Task: estimate the GFN1-xTB (tight binding) result for B2NP (P-6m2) (at 2 GPa).
Answer: mean electron effective mass 0.86 electron masses

Task: estimate the r2SCAN meta-GGA result for Hg2STe (P4/mmm, No. 123) (with the lattice vectors of Eu2STe) (remark: without LO-TO splitting).
Answer: highest zone-center phonon frequency 104 cm⁻¹

Task: estimate the DFT (PBEsol) result for MnP-type PdSi (+4.5% (010) biaxial strain, out-of-plane dimension fixed).
Answer: mean distance to the nearest neighbour 2.489 Å, shortest distance from Pd to its first shell of neighbours 2.489 Å and longest distance from Pd to its first shell of neighbours 3.018 Å

Q: What does optB88-vdW give for HfZrSi2O8 (I-4m2)?
A: The volume is 10.9 Å³ per atom.

Task: estimate the MEAM (force field) result for Fe7Co6Ni (P2/m, No. 10) (-1% isotropic strain within the (001) plane).
Answer: energy relative to the unstrained cell 1.497 meV/atom and mean in-plane stress, positive in tension -1.993 GPa

Q: What does DFT (PBEsol) give for CsNiCl3-type CsCdBr3?
A: The mean electron effective mass is 0.30 electron masses.

Task: estimate the PW91 result for LiInTe2 (P3m1, No. 156) (+1.5% isotropic strain within the (0001) plane) (remark: without LO-TO splitting).
Answer: highest zone-center phonon frequency 317 cm⁻¹

Task: estimate the optB88-vdW+U result for MgZnGe2O6 (R3, No. 146) (remark: doubtful).
Answer: hole mass (harmonic mean over directions) 3.304 m_e